DFT results

We ran SCAN+rVV10 on monoclinic Mg$_{2}$Zn$_{3}$CdSe$_{4}$Te$_{2}$ in Cm (remark: doubtful: it includes the strain energy of another functional's geometry) and found that its mixing enthalpy with respect to P3m1 MgZn$_{2}$Se$_{2}$Te and P3m1 MgCd$_{2}$Se$_{2}$Te is 2.618 meV atom⁻¹.